Simulation summary

| formula | system | theory | remark | result |
|---|---|---|---|---|
| single Rh adatom on Rh(111) with a 3:1 Rh:Pb mixed surface layer | - | PBEsol | the added element's arrangement is assumed | d_min(adatom–Rh) at the lowest-energy adsorption site 2.51 Å; adatom height at the lowest-energy site, relative to the outermost atom of the clean surface 1.23 Å; Bader charge q in the most favorable site -0.14 e; magnitude of the Hirshfeld atomic spin population N↑ − N↓ of the adatom at the minimum-energy site 0.00 Bohr magnetons |
| Al atom at an interstitial site inside a suspended 2H-WSe2 monolayer | - | HSE06 | - | q at E_F = E_VBM + E_g/2 0.00 e; highest thermodynamically stable charge state 1 e; lowest accessible stable charge state q -1 e |
| an α-In2Se3-type monolayer of Ga2S3 in its polar form | the polar form is taken with its fourfold metal below and sixfold above, in an applied vertical field D/ε0, positive upward, atoms held fixed, steps are vacuum above minus below, without the applied field's own drop | r2SCAN+rVV10 | not checked against measurements | dipole potential step at E_ext = 2 V/nm -120.8 mV |
| α-cristobalite SiO2(101) with 4.9 single silanols per nm² | reaction O-SiMe3* + SiH2Cl2 → O-SiH2Cl* + SiMe3Cl (inhibitor's displacement; following O-H* + SiMe3(NMe2) → O-SiMe3* + HNMe2; the grafted Si is bonded to one O of the surface), 1.63 nm² cell | ωB97M-V//r2SCAN+rVV10 | not checked against measurements | activation barrier relative to the adsorbed state 2.22 eV; apparent activation energy (TS relative to the separated reactants) 1.75 eV; overall energy barrier including desorption (largest rise from any state to a later one) 2.22 eV |